[optB88-vdW//rev-vdW-DF2] CH3CO adsorbed on Ni-terminated δ-Ni2Si(100) (axes b < a < c) (remark: the same calculation in rev-vdW-DF2 missed its lab check): formation energy (gas-phase references: CH4, H2O, H2) = 1.59 eV
[optB88-vdW//rev-vdW-DF2] NHN on N-terminated ε-TaN(10-11) (remark: the same calculation in rev-vdW-DF2 missed its lab check): E_form using NH3 gas and H2 gas as references = -0.82 eV
[optB88-vdW//rev-vdW-DF2] MoNI3 adsorbate on the mixed molybdenum/nitrogen termination of beta-Mo2N(001) (remark: the same calculation in rev-vdW-DF2 missed its lab check; the program warned about an electronic state; some starts fell apart, so it may be short-lived): formation energy referenced to solid Mo and gas-phase HI, NH3 and H2 = -6.12 eV
[r2SCAN+rVV10//rev-vdW-DF2] CH3C(CH2)(CH3)N adsorbed on W(110) (remark: the same calculation in rev-vdW-DF2 missed its lab check): formation energy (gas-phase references: CH4, NH3, H2) = 1.11 eV
[HISS] interstitial F in amorphous In-Zn oxide (In:Zn = 1:3), at a site where it rests at charge -1 as a fluoride ion, with F bonded to Zn at 2.00 Å, In at 2.36 Å, In at 2.47 Å, Fermi level at the conduction band minimum, against ½F2 (remark: a learned potential made the glass; not checked against measurements; one site in one model): E_f (q = -1) = -3.51 eV
[HISS] F-for-O substitution in amorphous Ga-Zn oxide with 5 Ga to every 1 Zn, at an O site originally bonded to Ga at 1.85 Å, Ga at 1.85 Å, Ga at 1.89 Å, Fermi level at the conduction band minimum, against ½F2 and ½O2 (remark: a learned potential made the glass; not checked against measurements; one site in one model; the ion has left its site, so it's more like an interstitial near a neutral vacancy): E_f (q = -1) = 0.06 eV
[HSE06 hybrid DFT] interstitial H atom in the vicinity of the a-Al2O3/a-In3GaZn2O8 interface, 0.5 Å into the amorphous In3GaZn2O8 from interface 1, bonded to 1 O at charge +1, bonded to 1 In + 1 Zn at charge -1, Fermi level at the VBM of amorphous In3GaZn2O8, against H2 molecules (remark: one site in one model; not checked against measurements): E_f (q = 0) = 2.39 eV, E_f (q = -1) = 3.83 eV
[HSE06 hybrid DFT] V_O in a-Ga-Zn-O (Ga:Zn = 1:1), mean over 13 sites with 2 Ga + 1 Zn around the O site, Fermi level at the conduction band minimum, against ½O2 (remark: a learned potential made the glass; not checked against measurements): E_f (q = 0) = 3.74 eV
[optB88-vdW//rev-vdW-DF2] Ta(CH3)3Cl adsorbed on Si-terminated TaSi2(10-12) (remark: the same calculation in rev-vdW-DF2 missed its lab check; some starts fell apart, so it may be short-lived): formation energy referenced to solid Ta and gas-phase CH4, HCl and H2 = 0.78 eV
[RPBE//rev-vdW-DF2] atomic H on B-precovered Ir(111) (21.3 B/nm²), 1.03 nm² cell (remark: the same calculation in rev-vdW-DF2 missed its lab check on clean surfaces; the surface itself rearranges; the search may have missed a lower arrangement of the layer): formation energy E_f with respect to gaseous H2 = -1.04 eV, change in E_ads with respect to the pristine surface (positive = less strongly bound) = -0.66 eV
[r2SCAN+rVV10//rev-vdW-DF2] surface-bound SiCl2I on silicon-terminated Mo5Si3(110) (remark: the same calculation in rev-vdW-DF2 missed its lab check): formation energy (gas-phase reference states: HCl, SiH4, HI, H2) = -3.46 eV
[HISS] Si vacancy near the SiO2/4H-SiC interface, with SiO2 on both polar faces, 5.8 Å into the 4H-SiC from interface 1, the Si face, (0001), of 4H-SiC against SiO2, at a site bonded to 4 C, Fermi level at the VBM of 4H-SiC, against Si (remark: one site in one model; the defect moves or rebonds away from this site; not checked against measurements): E_f (q = +2) = 3.37 eV, E_f (q = +1) = 4.89 eV, E_f (q = 0) = 7.16 eV
[r2SCAN+rVV10//rev-vdW-DF2] CH adsorbed on an aluminum-terminated γ-TiAl(110) slab (remark: the same calculation in rev-vdW-DF2 missed its lab check; the slab's lower magnetic state isn't used): E_form using CH4 gas and H2 gas as references = 0.75 eV
[HSE06 hybrid DFT] N-for-O substitution in amorphous In-Ga oxide with 1 In to every 5 Ga, at an O site originally bonded to Ga at 1.80 Å, Ga at 1.85 Å, Ga at 1.95 Å, Fermi level at the conduction band minimum, against ½N2 and ½O2 (remark: a learned potential made the glass; not checked against measurements, and a related check on crystals missed; one site in one model): E_f (q = +1) = 6.77 eV, E_f (q = -1) = 3.96 eV
[optB88-vdW//rev-vdW-DF2] NBN adsorbed on Ru(0001) (remark: the same calculation in rev-vdW-DF2 missed its lab check): formation energy (gas-phase references: NH3, BH3, H2) = -1.07 eV
[DD-PBE0] O2 interstitial in amorphous Ga2O3, at a site beside a void where it rests at charge 0 as a triplet O2 molecule, with O bonded to no metal, and O bonded to no metal, Fermi level at the conduction band minimum, against O2 gas (remark: a learned potential made the glass; not checked against measurements, and a related check on crystals missed; without dispersion; one site in one model): E_f (q = 0) = 0.13 eV, E_f (q = -1) = -0.58 eV, E_f (q = -2) = -1.93 eV
[rev-vdW-DF2] Al(CH3)2Cp adsorbed on Al/Ir-terminated IrAl(110) (remark: this method missed its lab check): formation energy (against Al(CH3)2Cp(g)) = -3.07 eV, formation energy, ΔE_form, using solid Al, CH4 gas and H2 gas as references = 3.97 eV
[DD-PBE0] O-site N dopant in amorphous InGaZnO (In/Ga/Zn = 2/1/3), at an O site originally bonded to Ga at 1.86 Å, Zn at 1.99 Å, Zn at 2.07 Å, In at 2.24 Å, Fermi level at the conduction band minimum, against ½N2 and ½O2 (remark: a learned potential made the glass; not checked against measurements, and a related check on crystals missed; one site in one model): E_f (q = +1) = 6.16 eV, E_f (q = -1) = 3.03 eV
[RPBE//rev-vdW-DF2] Rh(acac) adsorbed on Rh(111) precovered with 2.5 I per nm², 1.57 nm² cell, acac: acetylacetonate (remark: the same calculation in rev-vdW-DF2 missed its lab check on clean surfaces): formation energy referenced to solid Rh and gas-phase CH4, H2O and H2 = 7.80 eV
[r2SCAN meta-GGA] an O vacancy near the interface of amorphous ZrO2 on amorphous Al2O3, 0.3 Å into the amorphous Al2O3 from interface 2, at a site bonded to 1 Al + 2 Zr, Fermi level at the VBM of amorphous ZrO2, against O2 molecules (remark: one site in one model; the defect moves or rebonds away from this site; not converged with the cell's size; a lower structure may be missing; not checked against measurements): E_f (q = +2) = -1.51 eV
[HSE06 hybrid DFT] one N atom replacing one O atom in a-InGaZnO4 at a reduced density of 4.75 g/cm³, at an O site originally bonded to Ga at 1.83 Å, Ga at 1.85 Å, Zn at 1.90 Å, Fermi level at the conduction band minimum, against ½N2 and ½O2 (remark: a learned potential made the glass; not checked against measurements, and a related check on crystals missed; one site in one model; includes a lasting rearrangement of the glass): E_f (q = +1) = 6.15 eV
[r2SCAN+rVV10//rev-vdW-DF2] Co(PF2)(PF3)* on Al/Co-terminated CoAl(110) (remark: the same calculation in rev-vdW-DF2 missed its lab check; some starts fell apart, so it may be short-lived; the slab's lower magnetic state isn't used): formation energy referenced to solid Co and gas-phase HF, PH3 and H2 = -4.81 eV
[optB88-vdW//rev-vdW-DF2] CH2CHCHC* on Pt(111) (remark: the same calculation in rev-vdW-DF2 missed its lab check): E_form using CH4 gas and H2 gas as references = 3.54 eV
[r2SCAN+rVV10//rev-vdW-DF2] W(N(CH3)2)2 adsorbed on Si-terminated tetragonal WSi2(112) (remark: the same calculation in rev-vdW-DF2 missed its lab check): formation energy referenced to solid W and gas-phase CH4, NH3 and H2 = 2.25 eV
[RPBE//rev-vdW-DF2] Ni(CH3CH(CH2)NC(CH3)NCH(CH3)CH3)(iPr-amd) adsorbed on Al/Ni-terminated NiAl(110), iPr-amd: N,N'-diisopropylacetamidinate (remark: the same calculation in rev-vdW-DF2 missed its lab check): formation energy referenced to solid Ni and gas-phase CH4, NH3 and H2 = 19.54 eV
[rev-vdW-DF2] MoCl adsorbed on the silicon-terminated (112) face of tetragonal MoSi2 already covered with 12.1 oxygen atoms per square nanometer, 1.24 nm² cell (remark: this method missed its lab check on clean surfaces; the surface itself rearranges; the layer rearranges into a higher form than its reference, and a lower one may exist; an adsorbed atom has sunk below the surface; the layer has a lower arrangement that the search missed; may include a further rebuilding of the surface): formation energy, ΔE_form, using solid Mo, HCl gas and H2 gas as references = 0.77 eV, change in E_ads with respect to the pristine surface (positive = less strongly bound) = 2.19 eV
[RPBE//rev-vdW-DF2] Si-terminated TiSi(210) (lattice constants b < c < a) with adsorbed SiHCl2 (remark: the same calculation in rev-vdW-DF2 missed its lab check): formation energy (gas-phase references: HCl, SiH4, H2) = -1.87 eV
[RPBE//rev-vdW-DF2] BI* on Mo(321) (remark: the same calculation in rev-vdW-DF2 missed its lab check; some starts fell apart, so it may be short-lived): formation energy (gas-phase references: BH3, HI, H2) = -1.88 eV
[RPBE//rev-vdW-DF2] CH3C(CH2)N adsorbed on Ni/Si-terminated NiSi(010) (axes b < a < c) (remark: the same calculation in rev-vdW-DF2 missed its lab check): formation energy (gas-phase references: CH4, NH3, H2) = 3.25 eV
[RPBE//rev-vdW-DF2] NbHCp adsorbed on Si-terminated NbSi2(10-12) (remark: the same calculation in rev-vdW-DF2 missed its lab check): formation energy, ΔE_form, using solid Nb, CH4 gas and H2 gas as references = 4.16 eV
[DD-PBE0] F on O's site in amorphous Ga-Zn oxide (Ga:Zn = 1:2), at an O site originally bonded to Zn at 1.95 Å, Zn at 1.97 Å, Zn at 2.00 Å, Zn at 2.02 Å, Fermi level at the conduction band minimum, against ½F2 and ½O2 (remark: a learned potential made the glass; not checked against measurements; one site in one model): E_f (q = +1) = -0.19 eV
[HISS] N-for-O substitution in amorphous Ga-Zn oxide with 1 Ga to every 5 Zn, at an O site originally bonded to Zn at 1.85 Å, Zn at 1.94 Å, Zn at 2.02 Å, Zn at 2.44 Å, Fermi level at the conduction band minimum, against ½N2 and ½O2 (remark: a learned potential made the glass; not checked against measurements, and a related check on crystals missed; one site in one model; includes a lasting rearrangement of the glass): E_f (q = -1) = 3.18 eV